Computed values

Within HISS, Fe₂Co₃Ge [P3̄m1, #164] is found to have a net moment of 1.83 μB/atom.
Within DFT (LDA), a slab model of the (101̄0) surface of Ba₂TiMnSe₆ (roughly 12 Å in thickness, outermost Se sites occupied by Te) is found to have a net moment of 0.27 μB/atom.
Rb2RhF6 [P-3m1] was studied in r2SCAN+D3(BJ), where its net moment equals 0.11 μB/atom.
Within WC, CoPd(101̄0) [P3̄m1, #164] (t_film = 6.8 Å) is found to have a net moment of 1.05 μB/atom.
Within DFT-HSE06, Ca₄Mg₂Co₃Rh [C2, #5] is found to have a net moment of 0.54 μB/atom.
Within DFT-r2SCAN, Zr4Co3Rh3Ni6 [Fmmm] is found to have a net moment of 0.28 μB/atom.
The (110) surface of Rh2NiAl [Fm-3m] (6.2 Å film) was studied in DFT-r2SCAN, where its net moment equals 0.52 μB/atom.
Within r2SCAN+D3(BJ), Ti₃VTe₈ [R3̄m, #166] is found to have a net moment of 0.14 μB/atom.
Within optB88-vdW, Hf₂MnRh(110) [P4/mmm, #123] (t_film = 8.9 Å) is found to have a net moment of 0.25 μB/atom.
Co4NiCu2 [C2/m] was studied in DFT-HSE06, where its net moment equals 1.29 μB/atom.
Within DFT-PBEsol, FrMnBr₃ [P6₃/mmc, #194] (remark: not the ground state) is found to have a net moment of 1.00 μB/atom.
rock-salt CrN(001) (t_film = 4.1 Å) was studied in DFT (LDA) (remark: not the ground state; doubtful), where its net moment equals 0.00 μB/atom.
Within BEEF-vdW, Ti₂Pd₅Cu [I4/mmm, #139] is found to have a net moment of 0.14 μB/atom.
Within rVV10, a 2D sheet of Co₂Te₂ClBr [Pmm2, #25] (thickness 1 layer) is found to have a net moment of 0.04 μB/atom.
Within DFT-HSE06, CoCuSn₂(112̄0) [P6̄m2, #187] (t_film = 8.0 Å) is found to have a net moment of 0.41 μB/atom.
The (001) surface of PuB12 [Fm-3m] (11.1 Å film) was studied in DFT-PBEsol, where its net moment equals 0.37 μB/atom.
MnAl(100) [Pmma, #51] (t_film = 14.9 Å) was studied in DFT-HSE06, where its net moment equals 1.71 μB/atom.
NaCrF₆ [Fm3̄m, #225] was studied in r2SCAN-L, where its net moment equals 0.12 μB/atom.
Within DFT-r2SCAN, ScCoFeGe₂(100) [I4̄m2, #119] (t_film = 5.8 Å) (remark: doubtful: the cell isn't fully relaxed) is found to have a net moment of 0.52 μB/atom.
Ti₆Al₂C(111) [Fm3̄m, #225] (t_film = 14.1 Å) was studied in BEEF-vdW, where its net moment equals 0.19 μB/atom.
Within DFT (LDA), Mn₃Fe₄ [C2/m, #12] is found to have a net moment of 1.44 μB/atom.
Within DFT-PBEsol, BaVAs₂O₈(100) [C2/m, #12] (t_film = 12.3 Å) is found to have a net moment of 0.03 μB/atom.
Within DFT-HSE06, LaTa₂Fe₃(110) [P4/mmm, #123] (t_film = 10.7 Å) is found to have a net moment of 0.83 μB/atom.
CoNi₃Cu₂(0001) [P3̄m1, #164] (t_film = 12.2 Å) was studied in DFT-r2SCAN, where its net moment equals 0.61 μB/atom.